Computed values

We ran r²SCAN+rVV10 on the (20-1) surface plane of AsTeSe in C2/m and found that its ionization potential is 4.8 eV.